{"formula": "the aqueous cleavage of the Si-O bond of Si(C(CH3)3)(CH3)2-OSiH3 (a cluster model of a silylated oxide or low-k film) by water", "case": "3 further explicit waters, in pure water, direct path with no adduct", "xc": "ωB97M-V/C-PCM//B3LYP-D4", "remark": "this method missed its lab check", "reactant-complex free energy at 25 °C, referenced to the free reactants [kJ mol⁻¹]": 26.1, "Gibbs free energy of the transition state (Si–O formation, Si–O cleavage and 4 H transfers) relative to the separated reactants at 25 °C [kJ mol⁻¹]": 172.8, "ΔG of the product complex vs. separated reactants (25 °C) [kJ mol⁻¹]": 30.8}
{"formula": "hexagonal La2O3", "sg": "P-3m1", "case": "copper-for-lanthanum substitution (Cu_La), spin magnetic moments of 1 and 0 μB in charge states -1 and -2, respectively", "xc": "r²SCAN", "remark": "it has rearranged away from the named sites; the host also self-traps holes; such energies were too low in their lab check", "Eem for hole capture at q = -2 (vertical, if radiative) [eV]": 0.40, "vertical photoionization energy for hole emission from charge state -1 [eV]": 3.67}
{"formula": "rutile GeO2", "sg": "P42/mnm", "case": "Y on Ge's site, charge 0, spin 1/2, about Cs symmetry", "xc": "HSE", "total net spin on germanium atoms [electrons]": -0.02, "total net spin on oxygen atoms [electrons]": 1.03, "total net spin on yttrium atoms [electrons]": -0.01}
{"formula": "low quartz (O2Si)", "case": "boron-for-silicon substitution paired with the copper interstitial (B_Si–Cu_i), spin magnetic moments of 1 and 0 μB in charge states +1 and 0, respectively", "xc": "HISS + one-dimensional multiphonon theory with HSE06 coupling", "remark": "from an extrapolated curve; depends on where the coupling is taken; such values missed their lab check badly, and real capture can be far faster", "direct NMP hole capture cross section, 300 K, charge state 0 [cm²]": 7.2e-22}
{"formula": "near-surface diffusion of atomic S into the Ru(10-10) slab", "case": "sulfur at 1.4 atoms/nm², surface-to-subsurface, from the lowest-energy surface site to the lowest-energy site 2.15–4.3 Å deep", "xc": "r2SCAN+rVV10 + harmonic transition-state theory on rescaled rev-vdW-DF2 geometries and vibrations", "remark": "not checked against measurements; rough, as the saddle is mainly a motion of other atoms; the saddle leads to a state with a displaced host atom", "log10 k (k in s⁻¹) at 200 °C": -60.7, "log10 k (k in s⁻¹) at 300 °C": -48.0, "log10 k (k in s⁻¹) at 400 °C": -39.1}
{"formula": "single sodium adatom on a bare TiN(100) surface", "xc": "RPBE", "remark": "the same calculation in r2SCAN+rVV10 missed its lab check on barriers; the program warned about an electronic state", "minimum activation energy for surface diffusion by hopping [eV]": 0.055}
{"formula": "orthorhombic CMo2", "sg": "Pbcn", "case": "migration of the sodium interstitial, a < c < b", "xc": "optB86b-vdW on r2SCAN geometries", "remark": "not checked against measurements", "diffusion barrier along [001] [eV]": 0.84, "migration barrier in all three dimensions [eV]": 2.26, "solution energy at the highest saddle point, relative to bulk Na [eV]": 7.26}
{"formula": "β-Ga2O3", "sg": "C2/m", "case": "vacant O lattice site, uncharged defect on a 4-coordinated O site", "xc": "HSE06 (partly with r2SCAN force constants) + T-matrix", "remark": "not checked against measurements; a lower structure may have been missed; this charge state may not be the stable one", "lowest frequency of resonant phonon scattering, identified from phase shifts, sharp or broad [THz]": 2.3}
{"formula": "CoCp(CO)2 adsorbed on fluorinated rutile TiO2(110), with 5.2 terminal F and 5.2 bridging F per nm²", "case": "0.87 intact molecules per nm²", "xc": "r2SCAN+rVV10", "remark": "the gap nearly closes, so it's sensitive to the cell and method; the surface is metastable, as it has a lower form", "adsorbate net charge from Bader analysis [e]": 0.93, "E_vac(after adsorption) − E_vac(before adsorption) [eV]": -2.72, "absolute net spin population of the adsorbate from Hirshfeld analysis [μ_B]": 0.93}
{"formula": "Sr5Ti4O13:Zr (Ruddlesden-Popper structure, 1 Zr in place of Ti per 2 f.u.)", "case": "σ = 0, SG P1, aristotype RP axes, a ≤ b", "xc": "GGA-PBEsol", "remark": "not checked against measurements", "lattice parameter along the a axis [Å]": 3.904, "unit cell parameter b [Å]": 3.904, "lattice constant c [Å]": 36.120, "V/Z [Å³]": 275.25, "mean interoctahedral B–X–B bond angle [degrees]": 172.3}
{"formula": "baddeleyite (O2Zr)", "case": "lanthanum-for-zirconium substitution (La_Zr), spin magnetic moments of 2 and 1 μB in charge states +1 and 0, respectively", "xc": "HISS", "remark": "the same atoms are lower as another defect", "ΔQ (+1/0) [amu^½ Å]": 2.55, "max. atomic displacement, +1/0 [Å]": 0.23}
{"formula": "Hf0.5Zr0.5O2 in the monoclinic P21/c phase, Ta substituting on 12.5% of cation sites and N on 6.25% of anion sites", "case": "zero stress, one Hf14Zr14Ta4O60N4 special quasirandom structure (SQS)", "xc": "r²SCAN", "orientationally averaged static dielectric constant, clamped cell": 20.2, "minimum principal value of the static relative permittivity tensor at fixed strain": 16.7, "intermediate principal static dielectric constant at constant strain": 21.7, "largest principal static relative permittivity ε^S": 22.3}
{"formula": "WO3 with an amorphous structure", "case": "reaction W-O + H2 → W-H + H-O of one molecule with one W-O bond, post-reaction structure for a 1.83 Å scissile bond chosen as representative, where the attacked tungsten had 6 O ligands and the leaving oxygen bound 2 W at 112° to the bond", "xc": "r2SCAN+rVV10", "remark": "a learned potential made the glass; its cells are open ones, with large voids; reducing the cations instead may be far more favourable; the attacked bond doesn't fully break", "QTAIM charge of the attacked W center [e]": 2.78, "net Bader charge on the departing O [e]": -1.27, "QTAIM charge of the molecule's attacking H atom [e]": -0.22, "atoms-in-molecules (AIM) net charge of the transferred hydrogen [e]": 0.69}
{"formula": "rhombohedral BaO3Ti", "case": "zinc-for-barium substitution (Zn_Ba)", "xc": "HSE", "remark": "the carriers may be the host's own; a charge may not be stable; the host's gap is unsure", "charge-state transition level (3+/4+) referenced to the VBM [eV]": 0.38, "charge-state transition level (3+/4+) under the CBM [eV]": 3.78, "charge-state transition level (2+/3+) referenced to the VBM [eV]": 0.66, "charge-state transition level (2+/3+) under the CBM [eV]": 3.50, "charge-state transition level (0/2+) referenced to the VBM [eV]": 0.99, "charge-state transition level (0/2+) under the CBM [eV]": 3.17}
{"formula": "zinc-blende GaP", "sg": "F-43m", "case": "N on P's site next to Te on P's site, charge +1, atom: Te with 4 Ga at 2.63 to 2.67 Å, part of the defect", "xc": "r²SCAN", "ground-state q_Bader(Te) [e]": -0.49}
{"formula": "an O vacancy with added H and F near the interface of monoclinic HfO2(001) on amorphous SiO2", "case": "0.2 Å into the monoclinic HfO2 from interface 1", "xc": "HISS", "remark": "one site in one model; shallow levels aren't counted; includes a wider rearrangement of the stack", "q_stable at EF = E_VBM of monoclinic HfO2 [e]": 2, "equilibrium charge state q for EF at the monoclinic HfO2 CBM [e]": -2}
{"formula": "diamond cubic Si", "case": "substitutional bismuth dopant paired with a silicon interstitial (Bi_Si–Si_i), spin magnetic moments of 0 and 1 μB in charge states +3 and +2, respectively", "xc": "HSE", "remark": "one charge is never the lowest (negative U); the pair isn't bound at some charges; such values missed their lab check", "ΔE_rel at q = +3, initial geometry q = +2 [eV]": 0.32, "Huang–Rhys factor in charge state +3, starting from the geometry of charge state +2": 17, "effective mode energy in charge state +3, one-dimensional +3/+2 configuration coordinate [meV]": 19, "ΔE_rel at q = +2, initial geometry q = +3 [eV]": 0.17, "Huang–Rhys factor in charge state +2, starting from the geometry of charge state +3": 9.2, "effective mode energy in charge state +2, one-dimensional +3/+2 configuration coordinate [meV]": 19}
{"formula": "product complex of the gas-phase protolysis InCp + HBr → InBr + CpH", "case": "spin-zero state", "xc": "ωB97X-D3(BJ)", "separation of the hydrogen and carbon atoms between which the reaction forms a bond [Å]": 1.11, "Mayer bond order (MBO) of the H–C bond created during the reaction": 0.92}
{"formula": "production of NiPr2⁻ plus VCl3 by dissociative attachment of a free electron to vapor-phase VCl3(NiPr2)", "xc": "B2GP-PLYP-D3(BJ)//ωB97X-D3(BJ)", "remark": "not checked against measurements; spin-contaminated", "thermodynamic threshold energy at 0 K [eV]": 1.64}
{"formula": "bare (001) surface of C54-TiSi2", "case": "Cl atom (in CH3Cl2Si; bonded to Si, and to Ti of the surface; one of 2 alike) of reacted SiMeCl3 (split into CH3Cl2Si (on Si and Ti) and Cl (on Ti)), coverage 0.64 × 10¹⁴ cm⁻²", "xc": "PBEsol ΔSCF on r2SCAN+rVV10 geometries", "remark": "not checked against measurements; the thin slab distorts; the surface is metastable, as it has a lower form; other products may be lower", "core-level Cl 2p3/2 binding-energy shift (relative to Cl bonded to Si in gaseous SiMeCl3, after adding the adsorbate-free surface's work function) [eV]": -2.30}
{"formula": "wurtzite Al0.86B0.14N(0001) sandwiched between short-circuited W-terminated WN(0001) electrodes", "case": "8 cation planes thick, ordered alloy with zigzag chains of the rarer cation, NiAs-type WN strained to fit the film, single domain, planes counted from the interface that the polarization points away from", "xc": "r2SCAN+rVV10", "remark": "not checked against measurements; the electrode is strained by up to 5.5%; an interface reacted", "mean Bader charge per cation in cation plane 1 [e]": 2.36, "mean Bader charge per cation in cation plane 2 [e]": 2.36, "mean Bader charge per cation in cation plane 3 [e]": 2.36, "mean Bader charge per cation in cation plane 4 [e]": 2.36, "mean Bader charge per cation in cation plane 5 [e]": 2.36, "mean Bader charge per cation in cation plane 6 [e]": 2.36}
{"formula": "polar orthorhombic (Pca21) HfO2 with Gd on 6.25% of the cation sites and F on 3.12% of the anion sites", "case": "stress-free, one quasi-random Hf30Gd2O62F2 cell, uniform polarization reversal with oxygen crossing the cation planes, through Pbcm", "xc": "r2SCAN+rVV10", "mean anion–cation relative displacement [Å]": 0.708, "effective charge per anion over the polarization reversal path [e]": -1.98}
{"formula": "Hf2Si2O5N2 with an amorphous structure", "case": "reaction Si-O + NH3 → Si-NH2 + H-O of one molecule with one Si-O bond, reacting bond Si–O, d = 1.61 Å, one site picked for a low TS, attacked Si: 3 O, 1 N neighbours, leaving O: 1 Si, 1 Hf neighbours at 166° to the bond", "xc": "r2SCAN on r2SCAN+rVV10 geometries", "remark": "the same calculation in r2SCAN+rVV10 missed its lab check on reaction energies; a learned potential made the glass; other bonds change too; the search is unsure in glasses with a metal; the attacked bond doesn't fully break", "energy of reaction from the separated gas molecule and glass, negative when energetically favored [eV]": 0.66}
{"formula": "H2O adsorbed on the Ir(211) surface with 1.6 preadsorbed Cp ligands per nm²", "case": "lateral cell area: 1.82 nm²", "xc": "optB88-vdW//rev-vdW-DF2", "remark": "the same calculation in rev-vdW-DF2 missed its lab check on clean surfaces", "binding energy to the surface (negative if bound) [eV]": -0.63}
{"formula": "interstitial O near the interface of amorphous SiO2 on amorphous InGaZnO4", "case": "5.1 Å into the amorphous InGaZnO4 from interface 1, bonded to 1 O at charge +2, bonded to 1 Ga + 1 In + 1 Zn at charge 0, Fermi level at the VBM of amorphous InGaZnO4, against O2 molecules", "xc": "HISS", "remark": "one site in one model; the defect moves or rebonds away from this site; not checked against measurements", "defect formation energy in charge state 0 [eV]": 1.16}
{"formula": "first transition state in the aqueous cleavage of the Ge-Ge bond of Ge(GeH3)(OH)F-GeH3 (a cluster model of germanium) by HF2⁻", "case": "3 further explicit waters, etchant at 1 mol/L, associative path; at this point: Ge-F forms and 2 H transfers", "xc": "ωB97M-V/SMD//B3LYP-D4", "remark": "the vibrations don't confirm a saddle", "WBI(Ge–Ge_leaving)": 0.93, "intrinsic atomic orbital (IAO) charge on the Ge center [e]": 0.96, "IAO charge on the leaving Ge [e]": 0.27, "Wiberg index for the partially formed Ge-F bond": 0.07}
{"formula": "diamond(111), with one H on each top C atom, after replacing 1.1 H per nm² by Cl", "case": "reaction H(surface) + 1/2 Cl2(g) → Cl(surface) + 1/2 H2(g), A = 0.88 nm² per surface cell", "xc": "r2SCAN+rVV10", "remark": "this method missed its lab check on metals", "mean differential reaction energy over the range from zero to this coverage [eV]": -0.36}
{"formula": "the reaction RuF* → Ru* + F* on Ru/Si-terminated CsCl-type RuSi(110) precovered with 14.4 Ru per nm²", "case": "0.97 nm² cell", "xc": "optB88-vdW//rev-vdW-DF2", "remark": "this method puts whole depositions too far uphill; the surface itself rearranges; the program warned about an electronic state", "reaction energy at infinite separation of the adsorbed species [eV]": -0.07}
{"formula": "amorphous In-Ga-Zn oxide (In:Ga:Zn = 4:1:1)", "case": "In atom (bonded to 5 O; 2.79 Å from the defect) at an O vacancy holding two H (charge +2; as one H on metal and a hydroxyl; the missing O was bonded to 3 In; nearest metals In at 2.1 Å, In at 2.1 Å, In at 2.2 Å, In at 3.0 Å and In at 3.5 Å)", "xc": "HSE06 on r2SCAN geometries", "remark": "such values missed their lab check, which had only other elements; a learned potential made the glass; the structure isn't a minimum in HSE06", "QCC C_Q for In-115 [MHz]": 121}
{"formula": "(CH3)3CNH2 on CH2CHCH2-precovered Rh(111) (3.0 CH2CHCH2/nm²)", "case": "lateral cell area: 1.01 nm²", "xc": "rev-vdW-DF2", "remark": "this method missed its lab check on clean surfaces; the layer rearranges into a higher form than its reference, and a lower one may exist", "binding energy to the surface (negative if bound) [eV]": -0.70, "ΔΔE_ads vs. clean surface (positive = weaker binding) [eV]": 0.74}
{"formula": "the reaction MoCp2Cl2(g) + 2 CH3CH2OH(g) → Mo(s) + 2 CpH(g) + 2 CH3CHO(g) + 2 HCl(g)", "xc": "optB88-vdW//rev-vdW-DF2", "remark": "this method missed its lab check, putting depositions too far uphill", "ΔE_rxn (electronic) [eV]": 3.01, "ΔG_rxn (200 °C, each gas at 1 bar) [eV]": 0.21, "ΔG_rxn (300 °C, each gas at 1 bar) [eV]": -0.27, "ΔG_rxn (400 °C, each gas at 1 bar) [eV]": -0.75}
{"formula": "aqueous conversion of [Te(HO2)2(OH)2(H2O)] (distorted square pyramidal, singlet, ligand bound by 2 O, protonated at O ×2) to [Te(HO2)2(OH)2] (seesaw, singlet, ligand bound by 2 O, protonated at O ×2)", "case": "balanced by liquid water; ligand, in any protonation state: peroxide", "xc": "PBE0-D3(BJ)/SMD//B3LYP-D4 with no outer waters", "remark": "not checked against measurements", "ΔG⦵ at 25 °C [kJ mol⁻¹]": -5.5}